DFT results

compound	case	functional	remark	zirconium-91 principal hyperfine coupling (smallest in magnitude) [MHz]	intermediate-magnitude principal value of the ⁹¹Zr hyperfine tensor [MHz]	A(⁹¹Zr) principal value (largest in magnitude) [MHz]
baddeleyite (zirconia)	Y–Cl defect pair (Y(Zr)–Cl(O)), charge +1, spin 1/2, on the O site with 3 Zr at a mean 2.09 Å, about C1 symmetry, nucleus: Zr with 6 O at 2.02 to 2.30 Å and 1 Cl at 2.47 Å, 2.3 Å from the atom with the most spin	DFT-HSE06	this charge is never the stable one; the isotropic part is numerically unsure by about 3 MHz; the isotropic part lacks core polarization	7.11	8.01	8.47